Task: estimate the hybrid DFT (HSE06) result for MnRu5Si4 (P4/mmm) (remark: not the ground state).
Answer: ΔEf -0.7 eV per atom

Q: What does BEEF-vdW give for Ag5La (F-43m, no. 216)?
A: The ΔEf is -0.2 eV per atom.

Task: estimate the hybrid DFT (HSE06) result for Br4Fr3K (Cmmm, no. 65).
Answer: ΔEf -1.9 eV per atom

Task: estimate the rSCAN result for CaCl4Ge (C2/m, no. 12) (remark: doubtful: it includes the strain energy of another functional's geometry).
Answer: ΔEf -1.8 eV per atom

Task: estimate the vdW-DF-C09 result for AsBi2Mg6N (Fm-3m, no. 225) (remark: doubtful: it includes the strain energy of another functional's geometry).
Answer: ΔEf -0.6 eV per atom

Task: estimate the BLYP result for AuHf8Ru3 (P4/mmm, no. 123) (remark: doubtful: it includes the strain energy of another functional's geometry).
Answer: ΔEf -0.5 eV per atom

Q: What does DFT-PBEsol give for Ag3F7Fe (Cmmm, no. 65)?
A: The ΔEf is -1.4 eV per atom.

Task: estimate the DFT (r2SCAN) result for Cu3Pt4Sn (I4/mmm, no. 139).
Answer: ΔEf -0.3 eV per atom

Task: estimate the DFT (r2SCAN) result for BrCa2FeO3 (P4/nmm, no. 129) (remark: not the ground state; doubtful: it includes the strain energy of another functional's geometry).
Answer: ΔEf -2.5 eV per atom

Q: What does hybrid DFT (HSE06) give for CaTiAs2O8 (C2/m)?
A: The ΔEf is -2.2 eV per atom.

Q: What does DFT (r2SCAN) give for Cu3FeSc4 (Pmmm, no. 47) (remark: doubtful: it includes the strain energy of another functional's geometry)?
A: The ΔEf is -0.2 eV per atom.

Q: What does MACE-MPA-0 (machine-learned potential) give for As2Cd (Pna2_1, no. 33)?
A: The ΔEf is -0.1 eV per atom.
In the lab, As2Cd (tetragonal, I4122) shows a formation enthalpy of -17.5 kJ/mol (298 K).

Q: What does MACE-MPA-0 (machine-learned potential) give for Ge3Ni2Si (Aem2, no. 39)?
A: The ΔEf is -0.2 eV per atom.

Task: estimate the DFT (LDA) result for AlGaIn2Sb4 (R3m, no. 160) (remark: doubtful: it includes the strain energy of another functional's geometry).
Answer: ΔEf -0.1 eV per atom

Task: estimate the hybrid DFT (HSE06) result for Ag2BaGa3 (P6/mmm, no. 191).
Answer: ΔEf -0.3 eV per atom

Task: estimate the DFT-PBEsol result for Mn2HgS2Te (Imm2) (remark: not the ground state).
Answer: ΔEf -0.2 eV per atom

Q: What does vdW-DF-cx give for BiIn2LaTe4 (P2/m, no. 10)?
A: The ΔEf is -0.6 eV per atom.

Task: estimate the DFT-PBEsol result for PbTeWO6 (P3).
Answer: ΔEf -1.6 eV per atom

Task: estimate the r²SCAN+rVV10 result for Ge7Se4SnTe4 (Pm, no. 6).
Answer: ΔEf -0.1 eV per atom

Task: estimate the DFT (r2SCAN) result for AgAlBa2 (R3m, no. 160).
Answer: ΔEf -0.2 eV per atom

Q: What does OFR2 give for Al3As2InN2 (Cmm2, no. 35) (remark: doubtful: it relaxed to a cell whose proportions differ from the given one's by over 8%)?
A: The ΔEf is -0.5 eV per atom.

Q: What does optB88-vdW give for Ga5Mn2Ti (I4/mmm, no. 139) (remark: doubtful: it includes the strain energy of another functional's geometry)?
A: The ΔEf is -0.2 eV per atom.

Task: estimate the DFT-PBEsol result for AgGa2S3I (Cm).
Answer: ΔEf -0.6 eV per atom

Task: estimate the DFT (r2SCAN) result for AsInPPd5Y (P4mm, no. 99).
Answer: ΔEf -0.8 eV per atom

Task: estimate the AM05 result for La3Sb2Te (P-3m1, no. 164) (remark: doubtful: it includes the strain energy of another functional's geometry).
Answer: ΔEf -1.4 eV per atom

Q: What does RPA@PBEsol give for Co3IrTaW (R3m, no. 160) (remark: doubtful: it includes the strain energy of another functional's geometry)?
A: The ΔEf is -0.1 eV per atom.

Task: estimate the rVV10 result for Se8Ti3Zr (R-3m, no. 166).
Answer: ΔEf -1.1 eV per atom

Q: What does hybrid DFT (HSE06) give for Pb2HfTiO6 (P4/mmm) (remark: doubtful: it includes the strain energy of another functional's geometry)?
A: The ΔEf is -2.5 eV per atom.

Q: What does hybrid DFT (HSE06) give for AuTl (Pnma)?
A: The ΔEf is 0.0 eV per atom.

Q: What does DFT-PBEsol give for C2CrHfN2Ti2 (Cm, no. 8) (42% unlike-species pairs, Cm ordering)?
A: The ΔEf is -1.1 eV per atom.

Task: estimate the PET-OMAD-S (machine-learned potential) result for MoTi7 (P4/mmm, no. 123).
Answer: ΔEf 0.0 eV per atom

Q: What does DFT (LDA) give for O6Si3Sn (R3, no. 146) (remark: doubtful: it includes the strain energy of another functional's geometry)?
A: The ΔEf is -2.0 eV per atom.